First-principles data

Q: What does DFT-r2SCAN give for GeO2 (germanium dioxide) [C2/m]?
A: The E_f is -1.73 eV per atom.
In the lab, GeO2 (hexagonal, P3121) shows a formation enthalpy of -551 kJ/mol (298 K).

Q: What does r2SCAN+rVV10 give for MgSb4Te4 [P-3m1]?
A: The E_f is -0.28 eV per atom.

Q: What does DFT-r2SCAN give for ThMn4Sb12 [Im-3]?
A: The E_f is -0.15 eV per atom.

Q: What does DFT-HSE06 give for NaBiCuTaO6 [R3]?
A: The E_f is -1.62 eV per atom.

Task: estimate the DFT-r2SCAN result for corundum-type vanadium sesquioxide.
Answer: E_f -2.65 eV per atom
As measured, V2O3 (R-3c) has a formation enthalpy of -1226 kJ/mol (298 K).

Task: estimate the DFT-r2SCAN result for SrNi2C2 [Pbam].
Answer: E_f -0.04 eV per atom

Q: What does DFT-r2SCAN give for In2HfO5 [P21/c]?
A: The E_f is -2.51 eV per atom.

Task: estimate the DFT-r2SCAN result for Cu2Zn3O4 [P1].
Answer: E_f -1.20 eV per atom